r2SCAN on HSE06 geometries predicts that vanadium (V, which isn't a vacancy) on In's site in bixbyite In2O3 (Ia-3) (charge +1, spin 1/2, on the In site with 6 O at a mean 2.19 Å, about C2 symmetry, nucleus: In with 6 O at 2.11 to 2.26 Å, 3.83 Å from the atom with the most spin, mean of 2 alike) has a ¹¹⁵In nuclear quadrupole coupling constant of -146 MHz and a net unpaired spin inside the atomic Voronoi polyhedron of 0.001 electrons. HSE predicts that the Mg_Al-N_O complex in corundum (Al₂O₃) (lowest formation energy configuration for each q) (remark: the supercell may bias an open shell's anisotropy; not checked against measurements) has a CTL (0/-1) referenced to the valence band edge, cell volume changed hydrostatically by -1.5% of 1.917 eV, a CTL (0/-1) referenced to the valence band edge, cell volume changed hydrostatically by +1.5% of 1.928 eV, a thermodynamic transition level ε(0/-1) relative to the valence band maximum under -2% biaxial strain in the (001) plane of 1.921 eV, a thermodynamic transition level ε(0/-1) relative to the valence band maximum under +2% biaxial strain in the (001) plane of 1.743 eV, a thermodynamic transition level (0/-1) relative to the valence band maximum, uniaxial stress along [100] giving -1% strain, energetically preferred orientation of 1.920 eV and a thermodynamic transition level (0/-1) relative to the valence band maximum, uniaxial stress along [100] giving +1% strain, energetically preferred orientation of 1.893 eV. rev-vdW-DF2//r2SCAN+rVV10 predicts that the etch step (*O)SiF3 + HF(g) + NH3(g) → *OH + NH3(g) + SiF4(g) (HF breaking the last Si-O back bond, with NH3 as the proton's relay; once the site has reacted with 2 HF) on SiO₂ (amorphous, F coverage 4.1 nm⁻²) (initial d(Si-F) = 1.56, 1.57, 1.57 Å and d(Si-O) = 1.60 Å at the reacting Si, 1.60 Å bond broken, cell area 1.45 nm²) (remark: r2SCAN+rVV10 missed its lab check on barriers; a barrierless path may exist; a higher saddle may lie on the way; one patch of a glass that a learned potential made; one site of one small amorphous model; the saddle covers only a later part of the step; the surface is metastable, as it has a lower form) has a transition state energy ETS referenced to the free reactants of -0.70 eV. LAK on r2SCAN geometries gives MgZnO2 (Pmc21) with Mo on 12.5% of the Mg sites (2.6×10²¹ cm⁻³) (ordered alloy, periodic array of neutral dopants, at the undoped r2SCAN lattice, site symmetry 1, no spin-orbit coupling) (remark: not checked against measurements; the host is distorted throughout the cell; another form is close in energy, and other methods may prefer it) a theoretical centre of gravity of the lowest majority-spin impurity band in the gap above the valence-band edge of 1.67 eV, a theoretical bottom of the lowest majority-spin impurity band in the gap, above the valence band edge of 1.65 eV, a theoretical top of the lowest majority-spin impurity-derived gap band above Ev of 1.69 eV, an electron filling of the lowest-lying majority-spin impurity band within the bandgap of 100 %, a share on Mo of the lowest majority-spin impurity band in the gap of 75 % and a percentage of the lowest majority-spin in-gap impurity band on the neighbors of Mo of 17 %. HSE06 on r2SCAN geometries predicts that a Zn atom (bonded to 4 O; to 5 O without the defect; 2.02 Å from the defect) at an O vacancy (charge +2; the missing O was bonded to 1 Ga and 2 Zn; nearest metals Zn at 2.0 Å, Zn at 2.7 Å, Ga at 2.7 Å, Zn at 2.8 Å and Zn at 3.0 Å) in Ga-Zn-O in the amorphous phase (Ga:Zn at. ratio 1:5) (remark: such values missed their lab check; a learned potential made the glass; includes a lasting rearrangement of the glass) has a ⁶⁷Zn C_Q of 22.3 MHz. RPBE predicts that interstitial C at the asymmetric 61.9° grain boundary (1 -5 5)/(-7 -1 1) (Σ17) in fluorite CoSi2 (site ranked 56 of 107 from the most stable by a learned potential, 0.99 solute atoms per nm²) (remark: not checked against measurements; may depend on the cell's size) has an energy change on segregation from the most stable site in bulk CoSi₂ (negative for binding) of 0.55 eV. PBEsol ΔSCF on r2SCAN+rVV10 geometries gives an In atom (in CH4InO; bonded to O and C, and to 2 O of the surface) of the adsorbed product of the step O-InMe2* + H2O → O-InMe(OH)* + CH4 (earlier: InMe3 binds at O-H and loses Me as CH4) on hydroxylated rutile SnO2(110), with 4.7 terminal OH and 4.7 bridging OH per nm² (coverage 0.78 per nm²) (remark: its lab check passed, but had no case like this; its calibration, in a metal, may not carry over; the product may have lower forms) an In 3d5/2 BE (vs. E_vac of the adsorbate-free surface, one-point calibration to experiment) of 450.51 eV. HSE06 on r2SCAN geometries predicts that an O vacancy holding one H (charge 0; as H on metal; the missing O was bonded to 2 In and 1 Ga; nearest metals Ga at 2.1 Å, In at 2.4 Å, In at 2.8 Å, In at 3.2 Å and In at 3.5 Å) in amorphous InGaZnO_x (In/Ga/Zn molar ratio 10/1/1) (remark: not checked against measurements; a learned potential made the glass; it may ionize in a larger cell; this form is never the stable one in HSE06) has an In, Ga and H hyperfine-induced ESR width (SD of the full spectrum about its centre) of 654.7 mT, a second-moment width √M2 of the full In, Ga and H ESR hyperfine envelope omitting the nucleus with the largest share of M2 of 26.4 mT and a fractional spin participation ratio in a supercell of approximately 180 atoms of 0.026. PBEsol on r2SCAN geometries gives F on O's site (1.4 Å outside the electrode's outer plane that the polarization points away from; nearest its centre are F at 0.0 Å, Ti at 2.2 Å and Ti at 2.2 Å) in a stack of orthorhombic Hf0.5Zr0.5O2 between TiN(111) electrodes (remark: atoms' shifts narrowly missed their lab check; one small model of the interface; atoms move off their sites; the stack's own moments are left out) an initial-state Ti 2p core-electron binding energy shift (ΔCEBE) induced by the defect on one atom lying 2.2 Å from its centre, the lower in value of 2 classes at that radius of -0.11 eV, a defect-induced Ti 2p core-level binding energy shift (initial-state approximation, single atom at 2.2 Å from the defect centre, higher-valued of 2 groups there) of 0.17 eV, a Hf 4f ΔBE due to the defect (initial state, single atom, r = 2.3 Å from the defect centre) of 0.28 eV, a Hf 4f ΔBE due to the defect (initial state, single atom, r = 2.4 Å from the defect centre) of -0.06 eV, an O 1s ΔBE due to the defect (initial state, single atom, r = 2.4 Å from the defect centre) of -0.20 eV and an O 1s ΔBE due to the defect (initial state, single atom, r = 2.6 Å from the defect centre) of -0.06 eV. r²SCAN predicts that an O atom (bonded to 3 In and 1 Zn; 3.68 Å from the defect) at an O vacancy holding one H (charge +1; as H on metal; the missing O was bonded to 3 In; nearest metals In at 2.1 Å, In at 2.2 Å, In at 2.5 Å, Zn at 3.1 Å and Zn at 3.1 Å) in In-Zn-O in the amorphous phase (In:Zn at. ratio 2:1) (remark: not checked against measurements; a learned potential made the glass; without the cell's charged background, about 0.2 eV higher per unit of positive charge; with the core hole its sign may differ) has an initial-state ΔBE(O 1s) vs. the O mean in the defect-free film of -0.23 eV and a change in the atom's initial-state O 1s binding energy on introducing the defect of 0.05 eV. r2SCAN on a learned potential's geometries predicts that an additional O atom in a-NbN (mean of the per-cell values) (remark: a learned potential made the glass; too high, as those sites weren't relaxed in DFT) has a median ΔE_site of the other sites above the global-minimum site of 3.02 eV. HSE predicts that the Ca_Al-Hᵢ complex in w-AlN (charge +1, spin 1/2, about C1 symmetry, nucleus: Al with 4 N at 1.85 to 1.94 Å, 1.94 Å from the atom with the most spin) (remark: the isotropic part lacks core polarization) has a principal ²⁷Al hyperfine coupling of smallest magnitude of -19.9 MHz, an intermediate-magnitude principal value of the ²⁷Al hyperfine tensor of -22.7 MHz and an aluminum-27 A-tensor principal value with the largest magnitude of -23.6 MHz. harmonic transition-state theory on RPBE//rev-vdW-DF2 gives *Mo(NH₃)(PF₃) → *Mo(NH₃) + *PF₃ on β-Mo₂N(001) (Mo/N-terminated) (remark: only an estimate, as no saddle converged) a 200 °C forward rate constant, log10(k/s⁻¹) of 11.9, a 300 °C forward rate constant, log10(k/s⁻¹) of 11.9, a 400 °C forward rate constant, log10(k/s⁻¹) of 12.0 and a log10 kb (s⁻¹ per site, unit coverages) at 300 °C of 10.5. transition-state theory on PBEsol gives an individual Re atom on the (0001) surface of Ti (remark: the same calculation in r2SCAN+rVV10 missed its lab check on barriers; the program warned about an electronic state) a hop frequency per pathway in the easiest direction at 25 °C of 2.9e+07 s⁻¹, a hop frequency per pathway in the easiest direction at 100 °C of 2.7e+08 s⁻¹, a hop frequency per pathway in the easiest direction at 250 °C of 3.4e+09 s⁻¹ and a hop frequency per pathway in the easiest direction at 400 °C of 1.4e+10 s⁻¹. rev-vdW-DF2 predicts that solid FeTi2(OiPr)9Cl (type: molecular crystal, space group: P-1, Z (primitive): 2, model: ordered (actual crystal disordered)) has a crystal density of 1.306 g/cm^3. binary-encounter-Bethe (BEB) theory on Hartree-Fock orbitals with an ωB97M-V threshold gives gaseous PMe2(SMe) (name: (methanethiolato)dimethylphosphine) (remark: this method missed its lab check) a maximum total electron-impact ionization cross section of 16.2 Å².